Simulation summary

## orthorhombic Ba$_{2}$Cd$_{6}$BiSb (No. 38)
HISS results
mean atomic volume: 29.8 Å3/atom

## trigonal HfZr$_{3}$Ti$_{2}$N$_{6}$ (No. 164)
PET-OMat-S (machine-learned potential) results
mean atomic volume: 11.2 Å3/atom

## tetragonal HgSnAs$_{2}$ (No. 122)
PBEsol results
mean atomic volume: 28.1 Å3/atom

## triclinic Cu$_{2}$Pb$_{3}$GeAs$_{6}$ (No. 1)
MACE-MPA-0 (machine-learned potential) results
compression modulus: 49 GPa

## cubic AgAuSn (No. 216)
r²SCAN+rVV10 results
remark: doubtful: it includes the strain energy of another functional's geometry
E$_{form}$: -0.05 eV per atom

## tetragonal PdAu$_{2}$In (No. 123)
r2SCAN results
(ρλ)_ab: 9.455 10⁻¹⁶ Ω m²
c-axis resistivity–mean free path product: 9.939 10⁻¹⁶ Ω m²

## monoclinic Ba$_{2}$SrMg$_{2}$P$_{4}$ (No. 12)
PET-OMAD-S (machine-learned potential) results
arithmetic mean of the Voigt and Reuss shear moduli: 27.55 GPa
aggregate Young's modulus Y (VRH): 68.53 GPa
Hill-averaged Poisson ratio: 0.244
longitudinal wave speed c$_{L}$ in a polycrystal: 4.597 km s⁻¹
polycrystalline transverse sound velocity: 2.675 km s⁻¹
Debye temperature from elastic constants: 299.7 K

## monoclinic BaLi$_{2}$SiTe$_{3}$Se (No. 8)
PBEsol results
⟨d$_{NN}$⟩ (Li site, 4-fold coordination): 2.769 Å

## trigonal RbMgBiCl$_{6}$ (No. 149)
r²SCAN+rVV10 results
remark: doubtful
harmonic average of the effective mass of holes over crystal directions: 6.319 m_0

## MgMoO4 (Cmcm)
HSE06 results
remark: doubtful: it includes the strain energy of another functional's geometry
E$_{form}$: -2.30 eV per atom
observed: MgMoO4 (C2/m): formation enthalpy = -335.5 kcal/mol (298 K)

## MgC2 (C2/m)
PBEsol results
min. optical phonon freq. at Γ (imag. as negative): 155.2 cm^-1
⟨ε$_{∞}$⟩: 4.697
static refractive index n(0) averaged over directions: 2.167

## trigonal Zr$_{3}$SeTe$_{5}$ (No. 156)
HSE06+D3(BJ) results
single-crystal elastic constant C33: 70.04 GPa
single-crystal elastic constant C44: 27.92 GPa
Hill-averaged Poisson ratio: 0.177

## orthorhombic La$_{2}$MnCoSi$_{6}$ (No. 38), (001)-plane biaxial strain: -2.25%, cell clamped out of plane
PBEsol results
electronic density of states near the Fermi level (within about 0.2 eV): 0.416 states/eV per atom
energy difference ΔE with respect to the unstrained lattice: 15.37 meV/atom
⟨σ$_{∥}$⟩ (tension positive): -6.891 GPa

## tetragonal InGaTe$_{2}$ (No. 123)
r2SCAN results
resistivity ρ at 300 K: 30.0 micro-ohm cm

## cubic Ag$_{8}$B$_{3}$C (No. 221)
mBEEF results
mean atomic volume: 14.5 Å3/atom

## cubic PdRhIn$_{2}$ (No. 225)
r2SCAN results
mass per unit volume: 10.71 g/cm³
mean nearest-neighbor separation: 2.806 Å
lattice parameter along the a axis: 6.481 Å
⟨d$_{NN}$⟩ (Rh site, 8-fold coordination): 2.806 Å

## trigonal VZr$_{2}$S$_{3}$Se$_{3}$ (No. 156)
rVV10 results
electronic density of states near the Fermi level (within about 0.2 eV): 0.335 states/eV per atom
near-E$_{F}$ spin polarization: 80.44 %
largest local spin magnetic moment μ$_{spin}$: 1.226 μ_B

## monoclinic ScInNb$_{2}$O$_{8}$ (No. 3)
HSE06 results
remark: doubtful: it includes the strain energy of another functional's geometry
energy relative to the composition-weighted average of InNbO$_{4}$ and ScNbO$_{4}$ in their P2/c forms: 3.362 meV/atom

## orthorhombic Al$_{5}$P$_{2}$As$_{3}$ (No. 44)
r2SCAN results
computed lowest direct band-gap energy E$_{dir}$: 1.805 eV

## tetragonal Pt$_{2}$Si, ε$_{biax}$ = +2.4% in the (100) plane
PET-OMAD-S (machine-learned potential) results
remark: doubtful
energy difference ΔE with respect to the unstrained lattice: 9.825 meV/atom
⟨σ$_{∥}$⟩ (tension positive): 3.927 GPa

## monoclinic La$_{3}$PSeS (No. 5)
vdW-DF-C09 results
electronic density of states near the Fermi level (within about 0.4 eV): 0.467 states/eV per atom

## orthorhombic Ag$_{2}$SnSTe$_{2}$ (No. 36)
PET-OMat-S (machine-learned potential) results
arithmetic mean of the Voigt and Reuss shear moduli: 11.60 GPa
aggregate Young's modulus Y (VRH): 31.69 GPa
maximum phonon frequency at Γ (simulation cell): 263.3 cm^-1
Hill-averaged Poisson ratio: 0.366
longitudinal wave speed c$_{L}$ in a polycrystal: 3.141 km s⁻¹
polycrystalline transverse sound velocity: 1.444 km s⁻¹

## triclinic CaMnBrCl$_{5}$ (No. 1)
LDA results
largest local spin magnetic moment μ$_{spin}$: 2.876 μ_B

## tetragonal MgBePb$_{2}$P$_{4}$ (No. 82)
r2SCAN results
remark: doubtful
m$_{e}$*: 0.22 m_0

## HfO2 (Pmn21), +3.38% shear strain between [100] and [010]
HISS+SOC results
computed energy gap: 6.27 eV
observed: HfO2 (phase not stated): band gap = 5.6 eV (approximate, gate dielectric)

## K2AuH5 (I4mm)
r2SCAN results
mean atomic volume: 17.1 Å3/atom

## C15 TaV$_{2}$, uniaxial ε_[110] = -3%, ε$_{⊥}$ = 0
r2SCAN results
electronic density of states near the Fermi level (within about 0.2 eV): 1.381 states/eV per atom
energy difference ΔE with respect to the unstrained lattice: 10.08 meV/atom
uniaxial normal stress (compression negative): -8.062 GPa

## tetragonal Li$_{5}$PS (No. 123)
rMGGAC results
m$_{e}$*: 0.42 m_0

## NaGaSeTe (I212121)
HSE06 results
computed energy gap: 2.55 eV

## NbWS4 (P2/m)
BEEF-vdW results
E$_{form}$: -0.80 eV per atom

## Sb4S3SeTe2 (R3m), +1.8% shear strain between [11-20] and [1-100]
PET-MAD-S 1.6+D3(BJ) (machine-learned potential) results
energy difference ΔE with respect to the unstrained lattice: 0.775 meV/atom
shearing stress (τ): 0.496 GPa

## antifluorite Mg$_{2}$Si, uniaxial ε_[001] = +2.4%, ε$_{⊥}$ = 0
HSE06 results
computed lowest direct band-gap energy E$_{dir}$: 2.335 eV
energy difference ΔE with respect to the unstrained lattice: 4.663 meV/atom
uniaxial normal stress (compression negative): 2.892 GPa
observed: unstrained Mg2Si (fluorite, Fm-3m): smallest direct gap = 2.1 eV (Γ15 to Γ1 transition, from optical spectra)